Calculated properties

| compound | space group | method | remark | ΔEf [eV/atom] |
|---|---|---|---|---|
| Ti3TaAl2C2 | P3m1 | SG4 | doubtful: it includes the strain energy of another functional's geometry | -0.73 |
| AlZrTaO6 | P42nm | HSE06 | - | -3.17 |
| Sc4Cu3AuGa4 | Pm | TM | doubtful: it includes the strain energy of another functional's geometry | -0.58 |
| MnFeAu8Zn6 | I4/mmm | r²SCAN-L | doubtful: it includes the strain energy of another functional's geometry | -0.11 |
| La2PtNiZn4 | Amm2 | LDA | doubtful: it includes the strain energy of another functional's geometry | -0.52 |
| LiFeTi2O6 | R3 | WC | not the ground state; doubtful: it includes the strain energy of another functional's geometry | -2.48 |
| Bi4MoWO12 | Cm | LDA | doubtful: it includes the strain energy of another functional's geometry | -1.97 |
| ordered TaSe0.25S1.75 | R3m | SevenNet-0 (machine-learned potential) | doubtful: it includes the strain energy of another functional's geometry | -1.00 |